Calculated properties

4H-SiC(000-1), with one H on each top C atom, after adsorbing 1.0 HCl per nm², removal of one surface atom as SiCl(g), 0.98 nm² cell
functional: RPBE//r2SCAN+rVV10
remark: not checked against measurements; a rebuilt layer, which a real surface needn't reach; an upper bound; on the hexagonally stacked one of this polytype's two terraces
removal energy (at the easiest site found, with any ligands taken from the surface): 7.96 eV